Calculated properties

Calculations on an As dangling bond (backed by two Ga and one In) with O in place of the As near the interface of Al2O3 on In0.5Ga0.5As(110) (0.6 Å inside In0.5Ga0.5As from interface 1, the top In0.5Ga0.5As (110) surface capped by Al2O3) with HISS (remark: one site in one model; shallow levels aren't counted) yield an equilibrium defect charge state across the full band gap of In0.5Ga0.5As of 0.00 e.